Simulation summary

Crystal  Symmetry  System  Functional  Remark  Result
Pb3SnS4  R-3m  -  BEEF-vdW  -  atomic volume 27.3 Å3/atom
RbLi2AsBr6  R-3  -  optB88-vdW  doubtful  conduction-band effective mass 1.86 m₀
Ca2Cu3Sb  R-3m  -  MACE-MPA-0 (machine-learned potential)  doubtful: it relaxed to a cell whose proportions differ from the given one's by over 8%  elastic constant C44 22.24 GPa; Voigt-Reuss-Hill Poisson ratio ν_VRH 0.315; isotropic aggregate VP 3.658 km/s; aggregate shear-wave velocity VS 1.901 km/s; Debye temperature derived from elastic moduli 232.7 K
Pd2In3  P-3m1  uniaxially strained by +2% along [11-20], zero transverse strain  DFT-r2SCAN  doubtful: the k-mesh, or the interpolation on it, may be too coarse; without LO-TO splitting  highest phonon wavenumber at q = 0 (without LO–TO splitting) 171 1/cm